HfZrO4 (HZO) (Pc, No. 7), vacancy–H complex (V_O–H_i), on the O sublattice with 1 Hf and 2 Zr neighbours, average bond length 2.11 Å, total magnetization 0 μB for q = +1 and 1 μB for q = 0 | HSE06 (remark: one charge is never the lowest (negative U); such energies were too low in their lab check) | vertical photoionisation energy for electron release from charge state 0: 1.56 eV